Within rev-vdW-DF2//r2SCAN+rVV10, the reaction [C5H14NSi]* + NiCp2 → C5H5* + [C5H14NSi]Ni(C5H5)* (NiCp2 = bis(cyclopentadienyl)nickel) at a full inhibitor layer of (dimethylamino)trimethylsilane (bound by SiMe3(NMe2) → SiC5H14N* + ½ H2; 1.9 per nm²) on bare Ru(0001) (1.57 nm² cell) (remark: not checked against measurements; from a constrained structure, not a true saddle) is found to have a TS energy relative to separated reactants of 3.01 eV and an activation energy from the adsorbed state of 3.44 eV.
Within rev-vdW-DF2//r2SCAN+rVV10, the reaction Mo(CO)6 → Mo(CO)5* + CO* at a full inhibitor layer of butanal (bound by butanal → C4H7O* + ½ H2; 5.6 per nm²) on clean TiN (100) facet (1.78 nm² cell) (remark: not checked against measurements; from a constrained structure, not a true saddle) is found to have a TS energy relative to separated reactants of 1.85 eV, an activation energy from the adsorbed state of 2.30 eV and a shift of the transition-state energy by the inhibitor, inhibited less uninhibited surface, each at its best site of 2.43 eV.